DFT results

With DFT (PBE), we obtain for the (110) surface of ZrTiN2 (P4/mmm) (8.9 Å film) an E_vac − EF of 2.30 eV.